First-principles data

Compound	Case	Method	Remark	Segregation energy from the ninth atomic layer to the sixth atomic layer (negative if favourable) [eV]	Segregation energy from the ninth atomic layer to the top atomic layer, with that site's H gone to the gas as ½ H2 (negative if favourable) [eV]
H-terminated Ge(001)-(2×1)	neutral In atom on Ge's site, periodic surface cell, 1.28 nm²	RPBE//r2SCAN+rVV10	r2SCAN+rVV10 missed its lab check	-0.01	-0.11